First-principles data

Compound, System, Method, Remark, Isotropic ¹⁴N hyperfine coupling a [MHz], Axial ¹⁴N hyperfine coupling b (A∥ = a + 2b) [MHz]
GaN, "Mn-P pair (MnGa–PN), charge 0, spin 2, about C3v symmetry, nucleus: N with 4 Ga at 1.98 to 2.01 Å, 2.65 Å from the atom with the most spin", r²SCAN on HSE06 geometries, in a test radical the isotropic part was over 25% off the all-electron value, 1.06, 0.21
β-Si3N4, "Si-Ti pair (SiN–TiSi), charge +2, spin 3/2, on the N site with 3 Si at a mean 1.74 Å, about Cs symmetry, nucleus: N with 3 Si at 1.72 to 1.76 Å, 3.34 Å from the atom with the most spin, mean of 2 alike", r²SCAN on HSE06 geometries, the ground state is unsure; in a test radical the isotropic part was over 25% off the all-electron value, 5.55, 0.59